Simulation summary

At the r²SCAN+rVV10 level, a free-standing (001) film of 6 cation layers cut from polar orthorhombic (Pca21) ZrO2 (polar axis c, with 2 H2O taken up on each face per 27 Å² cell, faces named by its polarization as cut) (remark: not checked against measurements; the film left that phase as it relaxed, and what it became depends on the search) shows an interlayer relaxation between cation layers 1 and 2 relative to the bulk (numbered from the positive polar surface) of 8.8 %, an interlayer relaxation between cation layers 2 and 3 relative to the bulk (numbered from the positive polar surface) of -7.0 %, an interlayer relaxation between cation layers 3 and 4 relative to the bulk (numbered from the positive polar surface) of 10.5 %, an interlayer relaxation between cation layers 4 and 5 relative to the bulk (numbered from the positive polar surface) of -7.2 % and an interlayer relaxation between cation layers 5 and 6 relative to the bulk (numbered from the positive polar surface) of 9.3 %.

According to r²SCAN+rVV10 on rev-vdW-DF2 geometries, an ordered monolayer of the thiol C8H18S (R-SH → RS* + H*, R = octyl, H* on a surface anion) on unfunctionalized GaN(10-10) (4.06 molecules per square nanometre, with 2 in the computational cell) (remark: this kind of calculation missed its lab check; such changes were mostly too negative) has a work function change upon coating (vacuum level shift, no band bending) of -0.81 eV.

At the RPBE//rev-vdW-DF2 level, the reaction 4 Al(C2H5)3(g) + TiCl4(g) → Ti(s) + 4 Al(C2H5)2Cl(g) + 4 C2H4(g) + 2 H2(g) (remark: this method missed its lab check, putting depositions too far uphill) shows a ΔE<sub>rxn</sub> (electronic) of 3.09 eV, a reaction Gibbs energy at 200 °C with all gaseous species at partial pressures of 1 bar of -0.73 eV, a reaction Gibbs energy at 300 °C with all gaseous species at partial pressures of 1 bar of -1.41 eV and a reaction Gibbs energy at 400 °C with all gaseous species at partial pressures of 1 bar of -2.09 eV.

At the TASK on r²SCAN+rVV10 geometries level, a metal-ferroelectric-metal stack of (001)-oriented P4mm BaTiO<sub>3</sub> and Pt(001) electrodes at zero bias (25 cation planes thick, ending in TiO2, fcc Pt strained to fit the film, abrupt single-domain model) (remark: the same calculation in HSE06 missed its lab check; carriers spilled into the film in r2SCAN+rVV10, so barriers and fields reflect a pinned band edge, not the interface) shows an electron barrier height for polarization directed away from the interface of 0.49 eV, an n-type Schottky barrier with polarisation pointing towards the interface of -0.25 eV, a hole SBH at the interface on the tail side of the polarization vector of 2.12 eV and a Φ<sub>p</sub> (P pointing toward the interface) of 2.86 eV.

According to scalar-relativistic PBE0, an isolated pair of neutral Sb and Os atoms (lowest electronic state found, classical scattering by the repulsive part of the potential, by centre-of-mass energy) (remark: not checked against measurements) has a momentum-transfer cross section at 100 eV of 5.66 Å², a momentum-transfer cross section at 300 eV of 3.71 Å², a momentum-transfer cross section at 1000 eV of 2.14 Å² and a momentum-transfer cross section at 3000 eV of 1.20 Å².

At the B2GP-PLYP-D3(BJ)//ωB97X-D3(BJ) level, the GeH<sub>3</sub>⁺ + GeH<sub>3</sub> + 2e⁻ channel in electron ionization of gaseous Ge<sub>2</sub>H<sub>6</sub> (remark: not checked against measurements) shows a thermodynamic threshold (T = 0 K) of 10.91 eV.

At the PBE0-D3(BJ)/SMD//B3LYP-D4 level, Si–N bond scission by NH<sub>4</sub>⁺/HF<sub>2</sub>⁻ in water for the Si(NH<sub>2</sub>)<sub>2</sub>(OH)-NHSiH<sub>3</sub> cluster model of silicon nitride (1 M pre-complexed etchant, +3 explicit H2O, associative route) (remark: this method missed its lab check; the change with temperature is unreliable; probably overstates the barrier, as another protonated group would leave first; ωB97M-V's Si-N barriers are far below those from measured etch rates) shows a base-10 logarithm of the per-bond Eyring rate in s⁻¹ at 80 °C and a pre-associated etchant concentration of 1 mol L⁻¹ of 6.2.

At the r²SCAN+rVV10 level, an isolated slab of 6 cation layers cleaved from bulk brookite TiO<sub>2</sub> parallel to (100) (Miller indices based on a 9.2 × 5.4 × 5.1 Å unit cell, replacement of 3 O with 2 N, 1 such per 28 Å² cell on each surface) (remark: not checked against measurements) shows an average bond length of 3-fold coordinated surface O of 2.01 Å and an avg. Bader charge of surface O (CN = 3) of -1.24 e.